Calculated properties

Calculations on BaPbRu2O6 in Imm2 with PBE yield a volumetric mass density of 8.240 g/cm³, a nearest-neighbor distance averaged over all atoms of 2.134 angstrom, a cell parameter a of 5.677 angstrom, a lattice constant b of 7.990 angstrom, a length of lattice vector c of 5.710 angstrom and an average distance from the Pb site to its 12 nearest neighbors of 2.843 angstrom.